Computed values

Formula, Space group, Functional, Remark, Excess enthalpy over a mechanical mixture of Cmc21 SiGe and Cmc21 SiC [meV per atom]
Si6Ge5C, P1, GFN1-xTB (tight binding), doubtful: the cell and its end members may not have kept one structure, -17.14